First-principles data

(0001)-oriented Sm2Cd7 surface (P-3m1)
functional: r2SCAN
adsorption energy of whole CO2 in r2SCAN: -0.08 eV